DFT results

β-Ga2O3 (C2/m) with Nb on 1.67% of the Ga sites (6.3×10²⁰ cm⁻³), periodic array of neutral dopants, site beside 6 O, at the undoped r2SCAN lattice, site symmetry m, no spin-orbit coupling; TASK on r2SCAN geometries (remark: not checked against measurements; dopant states pin the Fermi level, so the carrier count is an estimate); dopant-induced VB edge shift (host-core reference) -0.023 eV; fraction of spectral weight preserved at the valence band edge 99 %; VBM weight on Nb 0.0 %; valence-band-edge spin splitting ΔE$_{v}$ (minority − majority) 0.000 eV; ΔE$_{CBM}$ (doped minus undoped, host cores aligned) 0.031 eV; Bloch spectral weight of the CB edge 96 %